According to r²SCAN, SrGaN (space group P4/nmm) has a unit-cell parameter a of 3.809 Å, a c-axis length of 7.756 Å, a mass per unit volume of 5.057 g cm⁻³, an average nearest-neighbor distance of 2.105 Å and a shortest interatomic distance of 1.846 Å.
According to r²SCAN, Sc5GeSe5 (space group C2/m) has a unit-cell parameter a of 12.21 Å, a b-axis length of 5.454 Å, a c-axis length of 7.694 Å, a mass per unit volume of 4.729 g cm⁻³, an average nearest-neighbor distance of 2.697 Å and a conventional unit cell angle β of 108.4 degrees.
At the r²SCAN level, TiWCoNi (space group Pmmm) shows a unit-cell parameter a of 3.610 Å, a b-axis length of 3.668 Å, a c-axis length of 3.889 Å, a mass per unit volume of 11.26 g cm⁻³, an average nearest-neighbor distance of 2.574 Å and a mean bond length at the Ni site for 12-fold coordination of 2.633 Å.
According to r²SCAN, a Ta-for-Fe substitution in iron trigallide (space group P42/mnm) (sublattice concentration 1/8) (remark: doubtful) has a unit-cell parameter a of 6.237 Å, a c-axis length of 6.714 Å, an average bond length at the dopant site (9 nearest neighbors) of 2.564 Å and a relative variation of the volume per atom of 5.097 %.
At the GGA-PBEsol level, FeMn2As (space group F-43m) shows a unit-cell parameter a of 5.632 Å, a mass per unit volume of 8.947 g cm⁻³, an average nearest-neighbor distance of 2.439 Å and a shortest interatomic distance of 2.439 Å.
At the r²SCAN level, a Mo-for-Nb substitution in NbTa2VC4 (space group R-3m) (sublattice concentration 1/4) shows a unit-cell parameter a of 3.114 Å, a c-axis length of 30.25 Å, an average bond length at the dopant site (6 nearest neighbors) of 2.231 Å and a relative variation of the volume per atom of -0.520 %.
At the r²SCAN level, TiZr2Mg (space group P4/mmm) shows a unit-cell parameter a of 3.038 Å, a c-axis length of 9.375 Å, a mass per unit volume of 4.885 g cm⁻³, an average nearest-neighbor distance of 3.014 Å and a shortest interatomic distance of 3.006 Å.
At the r²SCAN level, a Si-for-Ge substitution (site 1 of 3) in HfPt3La2Ge4 (space group C222) (sublattice concentration 1/12) shows a unit-cell parameter a of 6.097 Å, a b-axis length of 6.102 Å, a c-axis length of 10.83 Å, an average bond length at the dopant site (4 nearest neighbors) of 2.438 Å and a relative variation of the volume per atom of -0.464 %.